First-principles data

Compound  Symmetry  Case  Theory  Remark  Result
hexagonal GeO2  -  V_Ge–H_i complex  PBE0  v_Ge–H_i can rearrange into a lower defect; v_Ge can rearrange into a lower defect  pairing energy for (V_Ge-H_i)× from V_Ge′ + H_i• (isolated defects minus complex) 2.95 eV; pairing energy for (V_Ge-H_i)′ from V_Ge′′ + H_i• (isolated defects minus complex) 3.25 eV
stannite-type Cu2MgSnS4  -  Mg_Sn center  r2SCAN with HSE06 band edges  further charges may be stable  (0/1-) charge transition level above the VBM 0.08 eV; (0/1-) charge transition level below the CBM 1.40 eV; (1-/2-) charge transition level above the VBM 0.53 eV; (1-/2-) charge transition level below the CBM 0.95 eV
K3Na2SnP3  No. 64  V_P center, site 16g at 0.16 0.22 0.6  DD-RSH-CAM  further charges may be stable  (2+/1+) charge transition level above the VBM 0.31 eV; (2+/1+) charge transition level below the CBM 1.95 eV; (1+/0) charge transition level above the VBM 1.76 eV; (1+/0) charge transition level below the CBM 0.50 eV
KNaEuNbO5  P4/nmm  (001) surface, ending in half a plane of K over O, from the bulk band edges  r2SCAN  -  ionization potential 4.0 eV
CdZn4Se5  I-4m2  -  r2SCAN  -  formation energy per atom -0.8 eV atom⁻¹
CdGeN2  No. 33  Sb_Ge center, in equilibrium with the phases into which the crystal would decompose  r2SCAN with HSE06 band edges  -  ΔH_f (E_F = E_VBM + E_g/2) 1.02 eV
CrWN2  Amm2  -  r2SCAN  -  closest Cr–N contact distance 2.09 Å; closest W–N contact distance 2.11 Å
SiSe2  No. 14  Se_Si center, site 4e at 0.12 0.06 0.12  r2SCAN+rVV10 with HSE06 band edges  further charges may be stable  E_ZPL (hole capture, initial charge -1) 2.01 eV; relaxation energy for hole capture in charge state -1 0.76 eV; average vibrational quantum for hole capture by a center of charge -1 17 meV; lower limit of the Huang-Rhys parameter for hole capture at q = -1 44.9; classical barrier ΔE_b for non-radiative hole capture in the -1 charge state 0.52 eV; emission maximum assuming radiative hole capture by a center of charge -1 1.25 eV
TaFeB  P-62m  (10-10) surface, ending in half a plane of Fe over TaFeB  r2SCAN  -  work function Φ 4.4 eV
InSiSe3  C2/m  (001) surface, ending in Se over Si  r2SCAN+rVV10  -  surface relaxation Δz of the outer Se atoms (relative to the slab center, outward positive) 0.01 Å
HfZrO4  No. 2  V_O center, site 2i at 0.43 0.17 0.34  HSE06  further charges may be stable  (2+/1+) charge transition level above the VBM 3.63 eV; (2+/1+) charge transition level below the CBM 1.80 eV; (1+/0) charge transition level above the VBM 4.11 eV; (1+/0) charge transition level below the CBM 1.32 eV
KNbS2  No. 194  Cl_S center  r2SCAN with HSE06 band edges  -  N_unpaired (q = +1) 0.00; N_unpaired (q = 0) 1